DFT results

Within r²SCAN+U, the calcium cobalt tungsten oxide Ca₂CoWO₆ (No. 14) is found to have an average Ca vibrational frequency ωav of 211 cm-1, an average Co vibrational frequency ωav of 207 cm-1, an average W vibrational frequency ωav of 193 cm-1 and an average O vibrational frequency ωav of 432 cm-1. the barium aluminum sulfide BaAl₂S₄ (No. 66) was studied in r²SCAN+rVV10, where its average Ba vibrational frequency ωav equals 83 cm-1, its average Al vibrational frequency ωav equals 335 cm-1 and its average S vibrational frequency ωav equals 246 cm-1. Within r²SCAN+rVV10, Bi2OSe2 (Cmc21) is found to have an average Bi vibrational frequency ωav of 81 cm-1, an average O vibrational frequency ωav of 323 cm-1 and an average Se vibrational frequency ωav of 123 cm-1. Within DFT (r2SCAN), the calcium zirconium tin nitride Ca₃Zr₂SnN₆ (No. 12) is found to have an average Ca vibrational frequency ωav of 242 cm-1, an average Zr vibrational frequency ωav of 190 cm-1, an average Sn vibrational frequency ωav of 157 cm-1 and an average N vibrational frequency ωav of 440 cm-1. Within r²SCAN+rVV10, MgC₂S₂O₆F₆ (No. 148) is found to have an average Mg vibrational frequency ωav of 321 cm-1, an average C vibrational frequency ωav of 971 cm-1, an average S vibrational frequency ωav of 687 cm-1, an average O vibrational frequency ωav of 522 cm-1 and an average F vibrational frequency ωav of 378 cm-1. SrMg3TiN4 (Cm) was studied in DFT (r2SCAN), where its average Sr vibrational frequency ωav equals 121 cm-1, its average Mg vibrational frequency ωav equals 336 cm-1, its average Ti vibrational frequency ωav equals 349 cm-1 and its average N vibrational frequency ωav equals 479 cm-1. CuHo₃GeS₇ (No. 173) was studied in DFT (r2SCAN), where its average Ho vibrational frequency ωav equals 97 cm-1, its average Cu vibrational frequency ωav equals 146 cm-1, its average Ge vibrational frequency ωav equals 217 cm-1 and its average S vibrational frequency ωav equals 255 cm-1. Within DFT (r2SCAN), the vanadium selenide VSe (No. 194) is found to have an average V vibrational frequency ωav of 190 cm-1 and an average Se vibrational frequency ωav of 165 cm-1. Within r²SCAN+rVV10, As₂TeSe₆ (No. 12) is found to have an average As vibrational frequency ωav of 135 cm-1, an average Te vibrational frequency ωav of 114 cm-1 and an average Se vibrational frequency ωav of 121 cm-1. the yttrium gallium oxide Y₃GaO₆ (No. 36) was studied in DFT (r2SCAN), where its average Y vibrational frequency ωav equals 194 cm-1, its average Ga vibrational frequency ωav equals 252 cm-1 and its average O vibrational frequency ωav equals 424 cm-1. Within r²SCAN+rVV10, ordered SrTe₀.₂₅Se₀.₇₅ (No. 13) is found to have an average Sr vibrational frequency ωav of 114 cm-1, an average Te vibrational frequency ωav of 100 cm-1 and an average Se vibrational frequency ωav of 118 cm-1. Within DFT (r2SCAN), SnMg₂SiN₄ (No. 121) is found to have an average Mg vibrational frequency ωav of 352 cm-1, an average Sn vibrational frequency ωav of 187 cm-1, an average Si vibrational frequency ωav of 501 cm-1 and an average N vibrational frequency ωav of 575 cm-1. Within DFT (r2SCAN), stannite InZn₂CuSe₄ is found to have an average Cu vibrational frequency ωav of 117 cm-1, an average Zn vibrational frequency ωav of 142 cm-1, an average In vibrational frequency ωav of 126 cm-1 and an average Se vibrational frequency ωav of 158 cm-1. the neodymium phosphide NdP₅ (No. 11) was studied in DFT (r2SCAN), where its ⟨ωph⟩ equals 265 cm-1, its equivalent Debye temperature for the first phonon frequency moment equals 509 K, its largest frequency gap in the phonon band structure equals 77 cm-1, its ZPE equals 49.4 meV/atom and its specific heat at constant volume at 298 K equals 0.426 J/g·K. Within r²SCAN+rVV10, the magnesium gallium tin arsenide MgGa₂SnAs₄ (No. 121) is found to have an average Mg vibrational frequency ωav of 264 cm-1, an average Ga vibrational frequency ωav of 166 cm-1, an average Sn vibrational frequency ωav of 139 cm-1 and an average As vibrational frequency ωav of 172 cm-1. In3S4 (Fd-3m) was studied in DFT (r2SCAN), where its average In vibrational frequency ωav equals 104 cm-1 and its average S vibrational frequency ωav equals 198 cm-1. Within r²SCAN+rVV10, Ba2MgGa2As4 (C2/m) is found to have an average Ba vibrational frequency ωav of 79 cm-1, an average Mg vibrational frequency ωav of 178 cm-1, an average Ga vibrational frequency ωav of 154 cm-1 and an average As vibrational frequency ωav of 141 cm-1. CaGeSeO₆ (No. 149) was studied in DFT (r2SCAN), where its average Ca vibrational frequency ωav equals 208 cm-1, its average Ge vibrational frequency ωav equals 289 cm-1, its average Se vibrational frequency ωav equals 336 cm-1 and its average O vibrational frequency ωav equals 502 cm-1. Bi₃Se₄Br (No. 12) was studied in r²SCAN+rVV10, where its average Bi vibrational frequency ωav equals 75 cm-1, its average Se vibrational frequency ωav equals 134 cm-1 and its average Br vibrational frequency ωav equals 79 cm-1. Within r²SCAN+U, MnAlSiO5 (Pnnm) is found to have an average Mn vibrational frequency ωav of 290 cm-1, an average Al vibrational frequency ωav of 437 cm-1, an average Si vibrational frequency ωav of 587 cm-1 and an average O vibrational frequency ωav of 521 cm-1. Within r²SCAN+rVV10, K5CuPoO2 (P4/mmm) is found to have an average K vibrational frequency ωav of 116 cm-1, an average Cu vibrational frequency ωav of 176 cm-1, an average Po vibrational frequency ωav of 56 cm-1 and an average O vibrational frequency ωav of 333 cm-1. Within DFT (r2SCAN), the Tm-Zn compound Tm₆Zn₂₃ (No. 225) is found to have an average Tm vibrational frequency ωav of 97 cm-1 and an average Zn vibrational frequency ωav of 142 cm-1. antifluorite Mg2Sn (Fm-3m) was studied in DFT (r2SCAN), where its average Mg vibrational frequency ωav equals 196 cm-1 and its average Sn vibrational frequency ωav equals 108 cm-1. TlZnSO₄Cl (No. 14) was studied in DFT (r2SCAN), where its average Tl vibrational frequency ωav equals 39 cm-1, its average Zn vibrational frequency ωav equals 173 cm-1, its average S vibrational frequency ωav equals 674 cm-1, its average Cl vibrational frequency ωav equals 153 cm-1 and its average O vibrational frequency ωav equals 499 cm-1.